Simulation summary

## NbVSe4 (C2/m)
HSE12s results
magnetic moment: 0.3 μB/atom